We ran LDA on a neutral S-on-As antisite (S_{As}) in AsS [C2/m, No. 12] (supercell of 36 atoms) and found that its DOS near E_F (about ±0.4 eV) is 0.143 states/eV per atom. When substitutional Ti on the Sn site (Ti_{Sn}) in IrSn [P-3m1, No. 164] (on 1 of 18 sublattice sites) is calculated with SOGGA, the DOS near E_F (about ±0.4 eV) is 0.457 states/eV per atom.